Simulation summary

r2SCAN ΔSCF on r2SCAN+rVV10 geometries run on surface-hydroxylated m-HfO2(001) (7.6 OH_br/nm²), Cl atom (in CH3AlCl; bonded to Al, and to Hf of the surface; accepting an H bond from O) of the adsorbed product of the step O-H* + AlMe2Cl → O-AlMeCl* + CH4, at a coverage of 0.95/nm² (remark: not checked against measurements; the product may have lower forms) finished: Cl 2p3/2 BE shift from gas-phase Al(CH3)2Cl Cl bonded to Al = -1.72 eV, initial-state part of the Cl 2p3/2 shift (relative to Cl bonded to Al in gaseous AlMe2Cl) = -0.20 eV, final-state (screening) part of the Cl 2p3/2 shift (relative to Cl bonded to Al in gaseous AlMe2Cl) = -1.52 eV
PBEsol ΔSCF on r2SCAN+rVV10 geometries run on hydroxylated monoclinic ZrO2(-111), with 4.5 bridging OH per nm², Cl atom (bonded to Si, and to Zr of the surface; accepting an H bond from O) of intact adsorbed Si(nPr)Cl3, coverage 0.75 per nm² (remark: not checked against measurements; partly dissociated, with a bond stretched by over 18%; at best metastable, as a reacted form is lower; a bond of the surface opens) finished: Cl 2p3/2 binding energy shift referenced to Cl bonded to Si in gaseous Si(nPr)Cl3 = -2.48 eV